Calculated properties

* amorphous SiO2 with 4.1 OH/nm², band of the O-H stretch of hydrogen-bonded OH bonded to Si (the highest in wavenumber of 3 such; one mode per cell) at the reacting site before the step O-H* + (O)2Hf(NEtMe)2* → (O)3Hf(NEtMe)* + HNEtMe (earlier: Hf(NEtMe)4 binds at O-H and loses NEtMe as HNEtMe, then the grafted group loses NEtMe as HNEtMe to another O-H), lateral cell size 1.5 nm²: r2SCAN+rVV10 (remark: not checked against measurements; one small patch, and a learned potential made the glass) per-cell infrared absorption intensity for light polarized normal to the surface 3.7 km/mol